Calculated properties

crystal  case  theory  remark  result
dissociation step *CHCHCCH → *CHCHC + *CH on the Al-terminated (001) facet of theta-phase CuAl2  -  harmonic transition-state theory on optB88-vdW//rev-vdW-DF2  the same calculation in rev-vdW-DF2 missed its lab check on barriers  base-10 logarithm of the forward reaction rate constant in s⁻¹ at 200 °C 0.4; base-10 logarithm of the forward reaction rate constant in s⁻¹ at 300 °C 2.5; base-10 logarithm of the forward reaction rate constant in s⁻¹ at 400 °C 4.0; log10 of the reverse rate coefficient in s⁻¹ per surface site at 300 °C, for unit coverages of the reacting species -2.1
CH2CHCH(ads) → CHCHCH(ads) + H(ads) on the Ni(111) surface  -  harmonic transition-state theory on rev-vdW-DF2  this method missed its lab check on barriers  base-10 logarithm of the forward reaction rate constant in s⁻¹ at 200 °C 9.5; base-10 logarithm of the forward reaction rate constant in s⁻¹ at 300 °C 10.2; base-10 logarithm of the forward reaction rate constant in s⁻¹ at 400 °C 10.6; log10 of the reverse rate coefficient in s⁻¹ per surface site at 300 °C, for unit coverages of the reacting species 8.2
the reaction CH3CH2CH2* → CH3CHCH2* + H* on Ni/Si-terminated NiSi(010) (axes b < a < c)  -  harmonic transition-state theory on r2SCAN+rVV10//rev-vdW-DF2  the same calculation in rev-vdW-DF2 missed its lab check on barriers  base-10 logarithm of the forward reaction rate constant in s⁻¹ at 200 °C 1.1; base-10 logarithm of the forward reaction rate constant in s⁻¹ at 300 °C 3.3; base-10 logarithm of the forward reaction rate constant in s⁻¹ at 400 °C 4.8; log10 of the reverse rate coefficient in s⁻¹ per surface site at 300 °C, for unit coverages of the reacting species -2.3
the reaction MoOI4* → MoOI3* + I* on Si-terminated Mo3Si(110)  -  harmonic transition-state theory on r2SCAN+rVV10//rev-vdW-DF2  the same calculation in rev-vdW-DF2 missed its lab check on barriers  base-10 logarithm of the forward reaction rate constant in s⁻¹ at 200 °C 9.9; base-10 logarithm of the forward reaction rate constant in s⁻¹ at 300 °C 10.3; base-10 logarithm of the forward reaction rate constant in s⁻¹ at 400 °C 10.6; log10 of the reverse rate coefficient in s⁻¹ per surface site at 300 °C, for unit coverages of the reacting species 0.7; reactive sticking coefficient at 300 °C (log10) 0.0
surface reaction CH3NH_ads → CH3_ads + NH_ads on TaSi2(10-12), Si termination  -  harmonic transition-state theory on RPBE//rev-vdW-DF2  the surface itself rearranges  base-10 logarithm of the forward reaction rate constant in s⁻¹ at 200 °C -8.4; base-10 logarithm of the forward reaction rate constant in s⁻¹ at 300 °C -4.4; base-10 logarithm of the forward reaction rate constant in s⁻¹ at 400 °C -1.6; log10 of the reverse rate coefficient in s⁻¹ per surface site at 300 °C, for unit coverages of the reacting species -10.1
dissociation of adsorbed BO into adsorbed B and O on Si-terminated NbSi2(10-12)  -  harmonic transition-state theory on rev-vdW-DF2  this method missed its lab check on barriers  base-10 logarithm of the forward reaction rate constant in s⁻¹ at 200 °C 5.7; base-10 logarithm of the forward reaction rate constant in s⁻¹ at 300 °C 6.9; base-10 logarithm of the forward reaction rate constant in s⁻¹ at 400 °C 7.8
CH3CH2CH2C* → CH3CH2CHC* + H* on the Si-terminated (10-11) surface of hexagonal MoSi2  -  harmonic transition-state theory on RPBE//rev-vdW-DF2  -  base-10 logarithm of the forward reaction rate constant in s⁻¹ at 200 °C 8.4; base-10 logarithm of the forward reaction rate constant in s⁻¹ at 300 °C 9.1; base-10 logarithm of the forward reaction rate constant in s⁻¹ at 400 °C 9.7; log10 of the reverse rate coefficient in s⁻¹ per surface site at 300 °C, for unit coverages of the reacting species 8.1
the reaction CH3CH2CHCH* → CH3CHCHCH* + H* on Si-terminated PtSi(011) (axes b < a < c)  -  harmonic transition-state theory on RPBE//rev-vdW-DF2  -  base-10 logarithm of the forward reaction rate constant in s⁻¹ at 200 °C 4.4; base-10 logarithm of the forward reaction rate constant in s⁻¹ at 300 °C 5.8; base-10 logarithm of the forward reaction rate constant in s⁻¹ at 400 °C 6.7; log10 of the reverse rate coefficient in s⁻¹ per surface site at 300 °C, for unit coverages of the reacting species 1.9
surface step IrHCl2* + H* → IrCl2* + H2* on the (111) face of iridium  -  harmonic transition-state theory on r2SCAN+rVV10//rev-vdW-DF2  the same calculation in rev-vdW-DF2 missed its lab check on barriers; only an estimate, as no saddle converged  log10 of the forward rate constant in s⁻¹ at 200 °C, per site at unit coverages -1.8; log10 of the forward rate constant in s⁻¹ at 300 °C, per site at unit coverages 1.3; log10 of the forward rate constant in s⁻¹ at 400 °C, per site at unit coverages 3.5
fragmentation of surface-bound CHNH into surface-bound CH and NH on the (001) face of beta-Mo2N terminated by molybdenum and nitrogen  -  harmonic transition-state theory on optB88-vdW//rev-vdW-DF2  the same calculation in rev-vdW-DF2 missed its lab check on barriers  base-10 logarithm of the forward reaction rate constant in s⁻¹ at 200 °C -4.1; base-10 logarithm of the forward reaction rate constant in s⁻¹ at 300 °C -1.0; base-10 logarithm of the forward reaction rate constant in s⁻¹ at 400 °C 1.2; log10 of the reverse rate coefficient in s⁻¹ per surface site at 300 °C, for unit coverages of the reacting species -9.3
bond cleavage in SiI3N(CH3)2* to yield N(CH3)2* and SiI3* on the Si-terminated TiSi(210) slab (bulk cell with b < c < a)  -  harmonic transition-state theory on r2SCAN+rVV10//rev-vdW-DF2  the same calculation in rev-vdW-DF2 missed its lab check on barriers; only an estimate, as no saddle converged; further bonds break past the saddle  base-10 logarithm of the forward reaction rate constant in s⁻¹ at 200 °C 3.4; base-10 logarithm of the forward reaction rate constant in s⁻¹ at 300 °C 5.0; base-10 logarithm of the forward reaction rate constant in s⁻¹ at 400 °C 6.1; reactive sticking coefficient at 300 °C (log10) -2.2
reaction Rh(MeCp)* + H* → Rh* + MeCpH* on Rh(211)  MeCpH: 1-methylcyclopentadiene  harmonic transition-state theory on rev-vdW-DF2  this method missed its lab check on barriers; the saddle is only one stage's, and another may be higher; the barrier may be too low, as DFT didn't follow the whole path; DFT didn't follow the whole path  log10 of the forward rate constant in s⁻¹ at 200 °C, per site at unit coverages -4.0; log10 of the forward rate constant in s⁻¹ at 300 °C, per site at unit coverages -1.2; log10 of the forward rate constant in s⁻¹ at 400 °C, per site at unit coverages 0.8; log10 of the reverse rate coefficient in s⁻¹ per surface site at 300 °C, for unit coverages of the reacting species 3.4
reaction Mo((CH3)3CN)(N(CH3)2)* → Mo((CH3)3CN)* + N(CH3)2* on Mo(321)  -  harmonic transition-state theory on r2SCAN+rVV10//rev-vdW-DF2  the same calculation in rev-vdW-DF2 missed its lab check on barriers; a ligand is bound by another atom than usual  base-10 logarithm of the forward reaction rate constant in s⁻¹ at 200 °C 4.1; base-10 logarithm of the forward reaction rate constant in s⁻¹ at 300 °C 5.8; base-10 logarithm of the forward reaction rate constant in s⁻¹ at 400 °C 7.0
CH3C(O)CHC(CH2)O(ads) → CH2C(O)CHC(CH2)O(ads) + H(ads) on the Ru(0001) surface  -  harmonic transition-state theory on rev-vdW-DF2  this method missed its lab check on barriers  base-10 logarithm of the forward reaction rate constant in s⁻¹ at 200 °C 11.9; base-10 logarithm of the forward reaction rate constant in s⁻¹ at 300 °C 12.1; base-10 logarithm of the forward reaction rate constant in s⁻¹ at 400 °C 12.2; log10 of the reverse rate coefficient in s⁻¹ per surface site at 300 °C, for unit coverages of the reacting species 6.6
Ti(NH3)I2(a) → Ti(NH2)I2(a) + H(a) on TiN(100)-N/Ti  -  harmonic transition-state theory on rev-vdW-DF2  this method missed its lab check on barriers  base-10 logarithm of the forward reaction rate constant in s⁻¹ at 200 °C 7.8; base-10 logarithm of the forward reaction rate constant in s⁻¹ at 300 °C 8.5; base-10 logarithm of the forward reaction rate constant in s⁻¹ at 400 °C 9.0; log10 of the reverse rate coefficient in s⁻¹ per surface site at 300 °C, for unit coverages of the reacting species 3.8
CH3CH(CH3)NCCHN(a) → CH3C(CH3)NCCHN(a) + H(a) on CoSi(100)-Co/Si  -  harmonic transition-state theory on optB88-vdW//rev-vdW-DF2  the same calculation in rev-vdW-DF2 missed its lab check on barriers  base-10 logarithm of the forward reaction rate constant in s⁻¹ at 200 °C 1.9; base-10 logarithm of the forward reaction rate constant in s⁻¹ at 300 °C 3.7; base-10 logarithm of the forward reaction rate constant in s⁻¹ at 400 °C 5.1; log10 of the reverse rate coefficient in s⁻¹ per surface site at 300 °C, for unit coverages of the reacting species 8.5
formation of AlH3* and N(CH3)3* from AlH3(N(CH3)3)* on the Al3Ti(110) surface terminated by Al atoms  -  harmonic transition-state theory on r2SCAN+rVV10//rev-vdW-DF2  the same calculation in rev-vdW-DF2 missed its lab check on barriers  base-10 logarithm of the forward reaction rate constant in s⁻¹ at 200 °C 6.1; base-10 logarithm of the forward reaction rate constant in s⁻¹ at 300 °C 7.3; base-10 logarithm of the forward reaction rate constant in s⁻¹ at 400 °C 8.2; log10 of the reverse rate coefficient in s⁻¹ per surface site at 300 °C, for unit coverages of the reacting species 6.2; reactive sticking coefficient at 300 °C (log10) 0.0
SiCl* + * → Cl* + Si* on Cu(111), with * a surface site  -  harmonic transition-state theory on RPBE//rev-vdW-DF2  -  base-10 logarithm of the forward reaction rate constant in s⁻¹ at 200 °C 3.3; base-10 logarithm of the forward reaction rate constant in s⁻¹ at 300 °C 4.9; base-10 logarithm of the forward reaction rate constant in s⁻¹ at 400 °C 6.1; log10 of the reverse rate coefficient in s⁻¹ per surface site at 300 °C, for unit coverages of the reacting species 10.4
the reaction AlI2* → AlI* + I* on Al/Sc-terminated Al3Sc(111)  -  harmonic transition-state theory on optB88-vdW//rev-vdW-DF2  the same calculation in rev-vdW-DF2 missed its lab check on barriers  base-10 logarithm of the forward reaction rate constant in s⁻¹ at 200 °C 11.5; base-10 logarithm of the forward reaction rate constant in s⁻¹ at 300 °C 11.7; base-10 logarithm of the forward reaction rate constant in s⁻¹ at 400 °C 11.8; log10 of the reverse rate coefficient in s⁻¹ per surface site at 300 °C, for unit coverages of the reacting species 10.4
the reaction SiF3* → SiF2* + F* on Si-terminated IrSi(011) (axes b < a < c)  -  harmonic transition-state theory on r2SCAN+rVV10//rev-vdW-DF2  the same calculation in rev-vdW-DF2 missed its lab check on barriers  base-10 logarithm of the forward reaction rate constant in s⁻¹ at 200 °C 10.6; base-10 logarithm of the forward reaction rate constant in s⁻¹ at 300 °C 10.9; base-10 logarithm of the forward reaction rate constant in s⁻¹ at 400 °C 11.1; log10 of the reverse rate coefficient in s⁻¹ per surface site at 300 °C, for unit coverages of the reacting species 6.2
surface reaction C2H5_ads → CH3_ads + CH2_ads on RuAl(100), Al termination  -  harmonic transition-state theory on optB88-vdW//rev-vdW-DF2  the same calculation in rev-vdW-DF2 missed its lab check on barriers  base-10 logarithm of the forward reaction rate constant in s⁻¹ at 200 °C -9.9; base-10 logarithm of the forward reaction rate constant in s⁻¹ at 300 °C -5.8; base-10 logarithm of the forward reaction rate constant in s⁻¹ at 400 °C -2.9; log10 of the reverse rate coefficient in s⁻¹ per surface site at 300 °C, for unit coverages of the reacting species -4.1
surface reaction NH3* + F* ⟶ NH2* + HF* on the Al/Co-terminated CoAl(110) slab  -  harmonic transition-state theory on RPBE//rev-vdW-DF2  a lower minimum lies just before the saddle  log10 of the forward rate constant in s⁻¹ at 200 °C, per site at unit coverages 1.6; log10 of the forward rate constant in s⁻¹ at 300 °C, per site at unit coverages 3.4; log10 of the forward rate constant in s⁻¹ at 400 °C, per site at unit coverages 4.6
reaction chain-C6* → CCCCC* + C* on Al/Rh-terminated RhAl(110)  chain-C6: a chain of bare carbon atoms  harmonic transition-state theory on rev-vdW-DF2  this method missed its lab check on barriers  base-10 logarithm of the forward reaction rate constant in s⁻¹ at 200 °C -13.2; base-10 logarithm of the forward reaction rate constant in s⁻¹ at 300 °C -8.7; base-10 logarithm of the forward reaction rate constant in s⁻¹ at 400 °C -5.6; log10 of the reverse rate coefficient in s⁻¹ per surface site at 300 °C, for unit coverages of the reacting species 2.7
surface reaction NH3* + O* ⟶ NH2* + OH* on the Al/Ni-terminated NiAl(110) slab  -  harmonic transition-state theory on RPBE//rev-vdW-DF2  -  log10 of the forward rate constant in s⁻¹ at 200 °C, per site at unit coverages 3.6; log10 of the forward rate constant in s⁻¹ at 300 °C, per site at unit coverages 5.0; log10 of the forward rate constant in s⁻¹ at 400 °C, per site at unit coverages 6.0; log10 of the reverse rate coefficient in s⁻¹ per surface site at 300 °C, for unit coverages of the reacting species 10.3